compound & symmetry & system & method & remark & result \\
\hline
CuMn6(P3O10)(P2O7)2 & P21/m & - & r²SCAN+U & - & magnetic moment 0.00 μB/atom \\
KZrS2 & R-3m & (10-17) surface & r2SCAN & - & work function 1.99 eV \\
Zr$_{5}$Te$_{8}$ & R$\bar{3}$m, No. 166 & - & r²SCAN+rVV10 & - & mean atomic volume 29.0 A^3/atom \\
AgIrS2 & R-3m & - & r²SCANh & - & computed band gap 1.71 eV \\
In2SbAs & I-42d & - & r²SCAN+rVV10 & - & bulk modulus 52 GPa \\
Pd$_{21}$Mg$_{2}$P$_{6}$ & Fm$\bar{3}$m, No. 225 & hydrogen at an interstitial site & r2SCAN & - & binding energy for single-H insertion -0.21 eV; volume occupied by a single inserted H atom 3.1 Å^3; change in total magnetic moment of the cell on adding one H atom 0.00 Bohr magnetons \\
Mg16Te15 & I-43m & no spin & r²SCAN+rVV10 & - & mean atomic volume 33.0 A^3/atom \\
CdCu$_{4}$Ho & F$\bar{4}$3m, No. 216 & - & r2SCAN & 4f moments left out & magnetic moment 0.00 μB/atom \\